Computed values

RPBE//rev-vdW-DF2 run on reaction Ni(iPr-amd)* → Ni(CH3CH(CH3)NC(CH2)NCH(CH3)CH3)* + H* on Si-terminated NiSi2(111), iPr-amd: N,N'-diisopropylacetamidinate (remark: the barrier may be too low, as DFT didn't follow the whole path) finished: E_a from the adsorbed reactant = 1.70 eV
DFT (r2SCAN) run on In-Ga-Zn oxide (amorphous, 5:1:3 metal atomic ratio), O atom (bonded to 4 In; 3.89 Å from the defect) at an O vacancy (charge 0; the missing O was bonded to 3 In and 1 Zn; nearest metals In at 1.7 Å, In at 1.9 Å, Zn at 2.2 Å, In at 2.7 Å and In at 3.5 Å) (remark: such values missed their lab check; a learned potential made the glass) finished: ¹⁷O quadrupolar coupling constant C_Q = 1.06 MHz, asymmetry parameter η of the electric field gradient tensor = 0.47
HSE06 on r²SCAN geometries run on amorphous In-Ga-Zn oxide (In:Ga:Zn = 2:1:2), In atom (bonded to 6 O; 3.38 Å from the defect) at interstitial H (charge -1; as a hydroxyl; nearest metals Ga at 2.3 Å, In at 2.4 Å, Zn at 2.7 Å, In at 2.7 Å and Zn at 2.8 Å) (remark: such values missed their lab check, which had only other elements; a learned potential made the glass; it may ionize in a larger cell; metals trap two of the electrons, and in HSE06 such forms are almost never as stable as charge +1) finished: ¹¹⁵In quadrupolar coupling constant C_Q = 154 MHz
ωB97X-D3(BJ) run on gaseous AlMe2(CH2tBu)⁻, doublet, anion of: dimethyl(neopentyl)aluminium (remark: the ion is at best metastable) finished: minimum center–ligand bond length r(Al–C) = 2.018 Å, largest Al–C separation between centre and ligand = 2.031 Å, minimum bond angle θ(C–Al–C) = 106 °, widest C–Al–C angle = 111 °
DFT (PBEsol) run on rutile SnO2 in P4_2/mnm, Ga interstitial defect (Ga_i), ground-state configuration along the migration path (remark: not checked against measurements) finished: lowest eigenvalue of the elastic dipole tensor in charge state +3, with the Fermi level at the VBM (positive for lattice expansion) = 6.3 eV, median eigenvalue of P_ij for q = +3 and E_F = E_v (positive = lattice expansion) = 9.0 eV, largest eigenvalue of the defect force-dipole tensor at charge +3, with the Fermi level at the valence band edge (positive when the defect expands the lattice) = 16.5 eV
hybrid DFT (HSE06) run on H interstitial defect near the SiO2–GaN(1-100) interface, 5.7 Å into the GaN from interface 1, bonded to 1 Ga + 1 N at charge +1, bonded to 3 Ga at charge -1 (remark: one site in one model; one charge is only metastable; the H stays a proton, with its electrons on the stack's own atoms; this method missed its lab check) finished: trap energy E_T − E_v in GaN band-edge reference, vertical transition 0 → +1 = 2.38 eV, relaxation energy after the vertical transition from charge 0 to +1 = 0.97 eV, ΔQ (+1/0) = 2.6 amu^½ Å
transition-state theory on HSE06-D3(BJ)//r²SCAN+rVV10 run on amorphous SiO2 with 4.1 OH per nm², trimethoxy(phenyl)silane adsorbed, 1.45 nm² cell, gas at 10 Pa (remark: not checked against measurements; one patch of a glass that a learned potential made; the slab has a lower form) finished: lg θ_eq for molecular adsorption at 250 °C, with no reactions considered = -1.2
PBE0-D3(BJ)//ωB97X-D3(BJ) run on electron-attachment-induced fragmentation of vapor-phase RuHF3 into RuHF2⁻ and neutral F (remark: not checked against measurements; a ground state's spin is unsure) finished: thermochemical threshold at 0 K = 1.18 eV
r²SCAN+rVV10//rev-vdW-DF2 run on BCl* + H* -> HCl* + B* step on the Co(0001) slab (remark: not checked against measurements) finished: reaction energy for separately adsorbed reactants and products = 2.27 eV
scalar-relativistic ωB97M-V run on isolated system of one neutral sulfur atom and one neutral tin atom, head-on approach along the lowest potential curve found, at the stated c.m. energy (remark: not checked against measurements) finished: classical turning point at 1 eV = 1.706 Å, classical turning point at 3 eV = 1.655 Å, classical turning point at 10 eV = 1.530 Å, classical turning point at 30 eV = 1.334 Å, classical turning point at 100 eV = 1.053 Å, classical turning point at 300 eV = 0.808 Å
a collision-limit estimate on r²SCAN-D4//PBE0-D3(BJ) run on gas-phase reaction BH2(OH) → BH(OH) + H (remark: not checked against measurements) finished: upper-bound log10 k(p→∞) at 200 °C, with k in s⁻¹ = -29.0, upper-bound log10 k(p→∞) at 300 °C, with k in s⁻¹ = -21.0, upper-bound log10 k(p→∞) at 400 °C, with k in s⁻¹ = -15.3
r²SCAN-D4//rev-vdW-DF2 run on sublimation Mn2(C4H14NSi2)4(s) → Mn2(C4H14NSi2)4(g) (C4H14NSi2 has SMILES C[SiH](C)[N-][SiH](C)C), molecular crystal, SG P-1, 1 f.u./primitive cell (remark: the same calculation in rev-vdW-DF2 missed its lab check on differences between like compounds; the crystal's bond lengths may be wrong, to judge by measurements) finished: electronic sublimation energy (no vibrational corrections) = 151.2 kJ/mol, sublimation enthalpy at 298 K, estimated as the static lattice energy magnitude minus 2RT = 146.3 kJ/mol, D4 dispersion correction to the static sublimation energy = 112.7 kJ/mol